Crystal	Functional	Remark	EGB [J m⁻²]
(112) twin interface in NiSi (MnP type)	RPBE	not checked against measurements	0.780